compound  space group  case  theory  remark  result
bare TiN(100) slab  -  acetone adsorbed, 1.16 nm² supercell  rev-vdW-DF2//r2SCAN+rVV10  not checked against measurements  adsorption energy of the intact molecule, negative when bound -0.96 eV
the gas-phase reaction FeCpEt(CO)2 → FeCp(CO)2 + Et  -  -  a collision-limit estimate on PBE0-D3(BJ)  not checked against measurements  upper limit of log10 k∞ (k∞ in s⁻¹) at 200 °C 3.7; upper limit of log10 k∞ (k∞ in s⁻¹) at 300 °C 6.6; upper limit of log10 k∞ (k∞ in s⁻¹) at 400 °C 8.7
4H-polytype SiC, (0001) surface with bilayer steps, remaining dangling bonds terminated by H  -  reaction C2H2(g) → C2H2* (addition to dangling bonds; one C atom bonds to each site) at an atom of a step's edge and a top atom bonded to it (bare C and bare Si), 2.62 nm² surface cell  HSE06-D3(BJ)//r2SCAN+rVV10  not checked against measurements  reactant adsorption energy (negative if bound) -0.71 eV; energy of the product relative to the separated reactants -3.19 eV
gas-phase dissociative ionization e⁻ + GaMe2(OH2) → GaMe2⁺ + H2O + 2 e⁻  -  -  ωB97M-V//ωB97X-D3(BJ)  not checked against measurements  thermodynamic energy threshold E_thr at 0 K 6.18 eV
B-decorated (101̄1)[12̄10] symmetric tilt grain boundary in hcp Ru  -  interstitial site, solute coverage 2.53 atoms/nm²  PBEsol + Landauer transport  the same calculation in r2SCAN missed its lab check on pure metals' clean boundaries; may not be converged  change in specific resistance relative to the clean grain boundary 0.172 fΩ m²; resistance-area product 0.456 fΩ m²; mean electron reflection probability 42.4 %; area-normalised Landauer conductance, G/A 0.9301 ×10¹⁵ S/m²
gas-phase reaction Ti(NMe2)3(NiPr2) → Ti(NMe2)3 + NiPr2  -  -  a collision-limit estimate on ωB97M(2)//PBE0-D3(BJ)  not checked against measurements  upper limit of log10 k∞ (k∞ in s⁻¹) at 200 °C -16.9; upper limit of log10 k∞ (k∞ in s⁻¹) at 300 °C -10.4; upper limit of log10 k∞ (k∞ in s⁻¹) at 400 °C -5.8
6-cation-layer unsupported (112) slab of anatase TiO₂ (space group I41/amd)  -  1 O replaced by 2 F apiece on each surface per 29 Å² cell  r2SCAN on r2SCAN+rVV10 geometries  not checked against measurements; these methods wrongly put other TiO2 phases below rutile  energy relative to the bulk rutile (P42/mnm) phase and free HF and H2O at 0 K -18.4 meV per cation; energy of the parent bulk crystal relative to bulk rutile (P42/mnm) -42.5 meV per cation
SiF₂/fluorinated m-HfO₂(1̄11) (18.3 F nm⁻²)  -  associative (non-dissociative) adsorption at 0.76 nm⁻²  r2SCAN+rVV10  not checked against measurements; the surface is metastable, as it has a lower form; a bond of the surface opens  ΔE_ads (negative means binding) -0.97 eV
cuprite copper(I) oxide  -  Cu-site Ag (Ag_Cu)  DD-RSH-CAM  -  sole stable charge state 0.00 e
nitrogen substituting for oxygen in amorphous indium gallium zinc oxide (In:Ga:Zn = 1:3:2)  -  where the removed O had bonds to Ga (1.84 and 2.01 Å) and Zn (1.98 and 2.16 Å)  HSE06  a learned potential made the glass; not checked against measurements, and a related check on crystals missed; a single hole may be bound too weakly; one site in one model  correlation energy U -0.77 eV
gaseous BCl(OiPr)  -  name: chloro(isopropoxo)boron  ωB97X-D3(BJ)  -  zero-point energy EZP 2.810 eV
cobalt monosilicide (CoSi)  P2₁3, No. 198  Si-site Cl (Cl_Si)  LAK + defect scattering theory  not checked against measurements; only the initial slope, as a whole at.% may add far less; may not be converged with the cell's size  Δρ0/c in the dilute limit 833 μΩ cm per at.%